Simulation summary

[r²SCAN+rVV10] ordered ZnS0.375Se0.25Te0.375 [Pm, no. 6], Sb dopant on a Se site (site 2 of 2), 1/4 substitution: calculated gap between filled and empty levels = 0.000 eV
[PBEsol+DMFT] Y6NiSb2 [P-62m]: largest lasting moment of a d shell in the paramagnet = 0.056 μB, largest instantaneous moment of a d shell = 1.040 μB
[DFT (PBEsol)] (001)-oriented RbAgS3 surface [C2/c, no. 15], t_film = 7.0 Å: surface energy = 0.14 J/m2
[DFT (PBEsol)] Sc3HfC2Sb2 [P3m1], (11-20) surface, 6.7 Å film: surface energy = 1.63 J/m2
[hybrid DFT (HSE06)] Au3Ag4, (001)-oriented slab, ca. 12 Å thick, outermost silver exchanged for palladium: calculated band gap = 0.00 eV
[DFT (PBEsol)] VNbO4 [Cmm2], (100) surface, 9.9 Å film: mean distance to the nearest neighbour = 1.872 Å, distance between the film's outermost nuclei = 9.099 Å, shortest distance between two atoms = 1.701 Å
[DFT (PBEsol)] WCo2Ni [I4/mmm, no. 139]: lowest optical phonon at the zone centre (negative if imaginary) = 164.5 cm⁻¹
[DFT (LDA)] (010)-oriented ordered SnS0.5Te0.5 surface [Pmc2_1, no. 26], t_film = 13.8 Å: ionization energy = 4.99 eV
[DFT (r2SCAN)] V4InC2Sb [P-6m2, no. 187]: calculated band gap = 0.00 eV
[HISS] (010)-oriented ordered Sc0.25In0.25Al0.5N surface [C2/m, no. 12], t_film = 6.1 Å: ionization energy = 5.06 eV
[hybrid DFT (HSE06)] Ta4N5 [I4/m], Sb substituting for Ta, 1 in 16 (remark: doubtful: it includes the strain energy of another functional's geometry): substitution energy = 6.88 eV
[r²SCAN+SOC] SrAu6Si [R-3m, no. 166]: formation energy = -0.33 eV/atom